Ti₂CoAl₃ [R3̄m] was studied in r2SCAN meta-GGA, where its formation energy from the elements equals -0.4 eV per atom.
Within optB88-vdW, VMo3SSe7 [Pm] (remark: doubtful: it includes the strain energy of another functional's geometry) is found to have a formation energy from the elements of -0.7 eV per atom.
Within SevenNet-l3i5+D3(BJ) (machine-learned potential), CsAlSe₂ [C2/c] is found to have a formation energy from the elements of -1.2 eV per atom.
Within r2SCAN meta-GGA, Ga₆AlN₃As₄ [R3m] is found to have a formation energy from the elements of -0.2 eV per atom.
Within r2SCAN meta-GGA, CsErO₂ [R3̄m] (remark: doubtful: it includes the strain energy of another functional's geometry) is found to have a formation energy from the elements of -2.8 eV per atom.
ZrCoGe₂ [P4/nmm] was studied in SCAN+rVV10, where its formation energy from the elements equals -0.6 eV per atom.
Within r2SCAN meta-GGA, LiBa₂CuSb₂ [P6̄m2] is found to have a formation energy from the elements of -1.0 eV per atom.
Cd₃Al₂Se₆ [R3] was studied in r2SCAN meta-GGA, where its formation energy from the elements equals -0.8 eV per atom.